Calculated properties

Crystal & Space group & Functional & Remark & Formation energy [eV per atom] \\
\hline
Pt₂ZrS₂Se₄ & P3m1 & r2SCAN+rVV10 & doubtful: it includes the strain energy of another functional's geometry & -0.87 \\
Fe4Co3Pd & I4/mmm & PBEsol & - & 0.04 \\
SnGaMg₂Sr₂ & Pmc2₁ & r²SCAN & - & -0.50 \\
ordered Cu₄Si₀.₅Ge₀.₅ & P4/m & PET-OMAD-S (machine-learned potential) & - & -0.06 \\
PdTaTe₅ & Cmcm & r2SCAN+D3(BJ) & - & -0.36 \\
monoclinic VInO₄ & C2/m & r2SCAN+rVV10 & - & -2.29 \\
YPd2ZnGa2 & P-3m1 & PET-MAD-S 1.6 (machine-learned potential) & - & -0.72 \\
ZrNb5Au2 & P-4m2 & PBEsol & - & -0.17 \\
Ti3ZrO8 & I-42m & r²SCAN & doubtful & -3.34 \\
Bi₇La₃ & Cmmm & PBEsol & - & -0.69 \\
OsHCl₆ & C2/m & rev-vdW-DF2 & - & -0.51 \\
Mo₃Nb₅ & P4/mmm & HSE06 & doubtful: it includes the strain energy of another functional's geometry & -0.12 \\